Simulation summary

one H2O molecule on free-standing graphene with a divacancy whose 4 rim atoms are replaced by O, at the transition state for passing through; r2SCAN+rVV10; distance of its centre of mass from the sheet's mid-plane: 0.01 Å; lateral distance of its centre of mass from the defect's centre: 0.23 Å; acute angle between the line from the molecule's O to the mean of its H and the sheet's normal: 80 degrees; Bader charge of the molecule: 0.01 e; shortest distance from the molecule's H to the sheet's O: 1.64 Å; shortest distance from the molecule's O to the sheet's O: 2.18 Å